{"formula": "NiHfN2", "sg": "No. 141", "xc": "r²SCAN", "calculated bandgap [eV]": 1.6}
{"formula": "BaPtF5", "sg": "No. 2", "xc": "GW (G₀W₀@HSE06)", "calculated bandgap [eV]": 5.8}
{"formula": "RbEuCl3", "sg": "Pnma", "xc": "HSE06", "calculated bandgap [eV]": 3.3}
{"formula": "barium lutetium tantalate", "sg": "No. 225", "xc": "GW (G₀W₀@r2SCAN)", "calculated bandgap [eV]": 5.5}
{"formula": "Rb2Pd3Te4", "sg": "No. 69", "xc": "HSE06", "calculated bandgap [eV]": 0.9}
{"formula": "MgSiF6", "sg": "P42nm", "xc": "DD-r2SCANH", "calculated bandgap [eV]": 14.7}
{"formula": "Lu2Th2O7", "sg": "No. 227", "xc": "r²SCAN", "calculated bandgap [eV]": 2.7}
{"formula": "U4BeSi3", "sg": "I4/mcm", "xc": "r²SCAN", "calculated bandgap [eV]": 0.0}
{"formula": "CdMoO3(SeO3)", "sg": "No. 4", "xc": "an optimally tuned hybrid with spin-orbit coupling", "calculated bandgap [eV]": 5.3}
{"formula": "ordered Se3Br1.5Cl0.5", "sg": "No. 1", "xc": "HSE06", "calculated bandgap [eV]": 2.2}
{"formula": "spinel Y2MgS4", "xc": "r²SCAN", "calculated bandgap [eV]": 2.3, "observed": "Y2MgS4 (phase not stated): band gap 2.38 eV (monoclinic)"}
{"formula": "Li2CaI4", "sg": "No. 82", "xc": "HSE06", "calculated bandgap [eV]": 5.2}
{"formula": "BaCu2TiSe4", "sg": "No. 57", "xc": "HSEsol", "calculated bandgap [eV]": 2.0}
{"formula": "TlAlSi2S6", "sg": "No. 140", "xc": "HSE06", "calculated bandgap [eV]": 3.3}
{"formula": "Na3Mn2O5", "sg": "No. 1", "xc": "r2SCAN+U", "calculated bandgap [eV]": 1.0}
{"formula": "pyrite-type osmium diselenide", "xc": "HSE06+D3", "calculated bandgap [eV]": 0.7}
{"formula": "La2LuAlO6", "sg": "No. 148", "xc": "DD-r2SCANH with spin-orbit coupling", "calculated bandgap [eV]": 7.0}
{"formula": "MgTlBi", "sg": "No. 62", "xc": "r2SCANh", "calculated bandgap [eV]": 0.2}
{"formula": "Y2IrSi3", "sg": "P6/mmm", "xc": "r²SCAN", "calculated bandgap [eV]": 0.0}
{"formula": "Ba3Ge2O4Te3", "sg": "R3m", "xc": "DD-r2SCANH with spin-orbit coupling", "calculated bandgap [eV]": 2.9, "observed": "band gap 2.08 eV (trigonal)"}
{"formula": "CaSbF7", "sg": "P42/m", "xc": "HSE06", "calculated bandgap [eV]": 6.5}
{"formula": "Mg5O4Te", "sg": "No. 129", "xc": "HSE06", "calculated bandgap [eV]": 2.0}
{"formula": "W2NiBe2Si", "sg": "No. 12", "xc": "r²SCAN", "calculated bandgap [eV]": 0.0}
{"formula": "Sr2BN2(N3)", "sg": "No. 187", "case": "start: HSE06", "xc": "GW (G₀W₀@HSE06)", "calculated bandgap [eV]": 4.5}